{"compound": "Sn8NiSr7O24", "space_group": "Pm, monoclinic", "method": "r2SCANh", "E_f [eV/atom]": -2.33}
{"compound": "wurtzite CdTe", "method": "r2SCAN+rVV10", "E_f [eV/atom]": -0.52, "experiment": "CdTe (zincblende, F-43m): formation enthalpy = -100.5 kJ/mol (298.15 K)"}
{"compound": "Nb2TiBaGe2Sb2", "space_group": "Fmmm, orthorhombic", "method": "r2SCAN+rVV10", "calculated E_gap [eV]": 0.00}
{"compound": "Li2Sr3Sc2O5Te2", "space_group": "I4/mmm", "method": "r2SCAN meta-GGA", "E_f [eV/atom]": -2.79}
{"compound": "AgPt", "space_group": "P-6m2, hexagonal", "method": "DFT (PBEsol)", "crystallographic density Dx [g/cm^3]": 16.06, "decomposition energy ΔEd (compound minus competing phases) [meV/atom]": 13, "DOS at EF [per eV per atom]": 0.41}
{"compound": "CuSc2LiRb4P4", "space_group": "P-42m, tetragonal", "method": "r2SCAN+rVV10", "rigidity modulus [GPa]": 19, "elastic modulus (E) [GPa]": 48}
{"compound": "CuIn17Sb6S36", "space_group": "Pm", "method": "HSEsol", "magnetic moment per atom [μB per atom]": 0.00}
{"compound": "pyrochlore Cd2Sb2O7", "system": "(2 1 1) surface plane", "method": "r2SCAN meta-GGA", "remark": "may be polar", "surface energy per unit area [J/m²]": 1.75}
{"compound": "Zn15SnC16N32", "space_group": "C2, monoclinic", "system": "(0 2 1) surface plane", "method": "r2SCAN meta-GGA", "surface energy per unit area [J/m²]": 0.34}
{"compound": "Sn3Se", "space_group": "Pmm2, orthorhombic", "method": "r2SCAN+rVV10", "calculated E_gap [eV]": 0.00}
{"compound": "SnSr4NaSe2S2", "space_group": "P2/c, monoclinic", "method": "r2SCAN meta-GGA", "magnetic moment per atom [μB per atom]": 0.00}
{"compound": "beta-V2O5", "method": "r2SCAN+rVV10", "bulk modulus [GPa]": 66, "experiment": "V2O5 (Pmmn): bulk modulus = 50 GPa"}
{"compound": "Be3ZnO4", "space_group": "I-42m, tetragonal", "method": "r2SCAN meta-GGA", "E_f [eV/atom]": -2.56}
{"compound": "ZnTiB2O6", "space_group": "R-3, rhombohedral", "method": "r2SCAN meta-GGA", "magnetic moment per atom [μB per atom]": 0.00}
{"compound": "Ni2Zr2Hf", "space_group": "P4/mbm, tetragonal", "system": "(3 1 0) surface plane, ISPIN = 1", "method": "r2SCAN meta-GGA", "surface energy per unit area [J/m²]": 1.96}
{"compound": "GaZnCa2", "space_group": "Pmc21, orthorhombic", "system": "(0 1 1) surface plane", "method": "RPBE", "RPBE molecular adsorption energy of NH3 [eV]": -0.64}